Simulation summary

Ti3HfSi4 in Pm, (001) in-plane biaxial strain of -1.5% by PET-MAD-S 1.6 (machine-learned potential) -> energy relative to the unstrained cell 6.207 meV/atom, mean in-plane stress, positive in tension -4.403 GPa
MnPdFe2 in P3m1 by PET-OMat-S (machine-learned potential) (remark: not the ground state) -> bulk modulus 97 GPa
Ti3SrBa2O9 in P4mm by DFT (PBE) -> energy of formation -3.10 eV/atom
CuRh3 in Pmmm by WC -> density of states within about 0.2 eV of the Fermi level 1.352 states/eV per atom, mean Fermi velocity 2.719 10⁵ m/s
CdTeMoO6 in P-421m, (001) plane strained biaxially by +2%, remaining dimensions unchanged by HSE06@PBE -> computed smallest direct gap 4.828 eV; vs experimental value: unstrained CdTeMoO6 (tetragonal, P-421m): band gap = 3.59 eV
Mg4CdZnO6 in P2/m, at 4 GPa by DFT (PBEsol) -> lattice constant a 5.243 Å, lattice constant b 3.019 Å, lattice constant c 7.451 Å, density 5.224 g/cm³, mean distance to the nearest neighbour 2.100 Å, shortest distance from Zn to its first shell of neighbours 2.166 Å
BiPb2 in P6/mmm by DFT-LDA (remark: doubtful) -> density of states within about 0.2 eV of the Fermi level 0.719 states/eV per atom, mean Fermi velocity 8.919 10⁵ m/s
MgZnO2 in R-3m, +2% uniaxial strain along [1-100], other dimensions held by rigid-ion Morse (force field) -> energy relative to the unstrained cell 3.603 meV/atom, uniaxial stress, positive in tension 6.080 GPa
Sn3Ag3Mn17Sb3 in P31m by DFT (PBE) -> net moment 1.84 μB/atom
Pb2YBiO6 in P4/mmm by SevenNet-0 (machine-learned potential) -> volume 16.4 Å³/atom
SrPbZr2O6 in I-42m by DFT (PBE) -> density 6.689 g/cm³, mean distance to the nearest neighbour 2.212 Å, lattice constant a 5.820 Å, lattice constant c 8.403 Å, mean distance from the Pb site to its 4 nearest neighbours 2.666 Å
Cd4SeSTe2 in P4/mmm by r2SCAN+rVV10 -> computed band gap 0.00 eV
Ti3Si3N8 in P-6, on the lattice of Zr3Si3N8 by DFT (PBEsol) -> computed smallest direct gap 1.729 eV
Ru2SrBaO6 in P4/mmm by DFT-LDA -> net moment 0.29 μB/atom
Ti4Ge3C in Pm by PET-OMAD-S (machine-learned potential) -> shear modulus (Hill average) 37.98 GPa, Young's modulus (Hill average) 101.9 GPa, Poisson's ratio (Hill average) 0.342, longitudinal speed of sound in a polycrystal 5.460 km/s, transverse speed of sound in a polycrystal 2.677 km/s, elastic Debye temperature 351.6 K
Cr4FeMgO8 in Imm2 by PBE+U -> lattice constant a 6.050 Å, lattice constant b 6.059 Å, lattice constant c 8.389 Å
WTaS4 in P-6m2 by r2SCAN meta-GGA -> density of states within about 0.2 eV of the Fermi level 0.388 states/eV per atom
rhombohedral lanthanum aluminium oxide by r2SCAN meta-GGA (remark: doubtful: it includes the strain energy of another functional's geometry) -> energy of formation -3.68 eV/atom; vs experimental value: formation enthalpy = -3588 kJ/mol for La2Al2O6, or -3.7185 eV/atom (298 K)
SnSi3CGe3 in Cm, uniaxial strain ∥ [010]: -0.75% by PET-MAD-S 1.6 (machine-learned potential) -> volume 19.4 Å³/atom
HfNi2SrO6 in R-3c by PBE+U -> largest spin moment on one atom 1.450 μB
Zn4CuMn3 in Im-3m, (111) in-plane biaxial strain of -2% by DFT (PBE) -> net moment 0.00 μB/atom
WSeTe, sheet, both in-plane lattice constants changed by -2.4% by DFT (PBEsol) -> mean distance to the nearest neighbour 2.577 Å, height between the outermost atoms 3.771 Å, shortest distance from Se to its first shell of neighbours 2.512 Å, longest distance from Se to its first shell of neighbours 2.525 Å
NbN in Fm-3m by optB88-vdW (remark: without LO-TO splitting) -> top optical phonon 373 cm-1
ScGaCu2O4 in P-3m1 by MACE-MPA-0 (machine-learned potential) -> lowest optical phonon at the zone centre (negative if imaginary) 51.18 cm⁻¹